DFT (PBE) run on Heusler TiFe2Sn (Fm-3m), (110) surface, 4.2 Å film (remark: doubtful) finished: work function = 4.0 eV
DFT (r2SCAN) run on LaB12 (Fm-3m), (001) surface, 11.4 Å film finished: work function = 4.8 eV